crystal; symmetry; system; functional; computed electronic band gap [eV]
Mg3HgSTe3; Pmm2; +1% uniaxial strain along [100], other dimensions held; PBE0+D3(BJ)-ATM; 2.6